## diffusion of the Al vacancy along the Σ5 (310)[001] symmetric tilt grain boundary in CsCl-type NiAl
GGA-PBEsol results
remark: not checked against measurements
segregation energy from the same defect in bulk NiAl (negative if bound): -0.80 eV

## intermetallic HfIr3 (Pm-3m), J ∥ [001] on (110), single crystal, Fuchs-Sondheimer-type diffuse surfaces with p = 0
r2SCAN + a Boltzmann size-effect model results
remark: not checked against measurements; its bulk resistivity comes from a calculation that missed its lab check
thin-film resistivity at 295 K (5 nm thick): 18.9 μΩ cm
thin-film resistivity at 295 K (10 nm thick): 14.9 μΩ cm
thin-film resistivity at 295 K (20 nm thick): 12.7 μΩ cm

## a shorted capacitor of wurtzite AlN (0001) between Pt(111) electrodes, 12 cation planes thick, fcc Pt strained to fit the film, abrupt single-domain model
PBEsol on r2SCAN+rVV10 geometries results
remark: the same calculation in r2SCAN+rVV10 missed its lab check; an electrode reconstructed; includes any change in the interface's bonding
change in the electron barrier on polarization switching (pointing away from the electrode minus toward it): 0.06 eV

## tetragonal barium titanate (P4mm), molybdenum-on-titanium substitution
r²SCAN results
remark: the perfect host is probably unstable at 0 K
Bader charge of the Mo atom (defect charge +2): 2.83 e
Bader charge of the Mo atom (defect charge -1): 2.08 e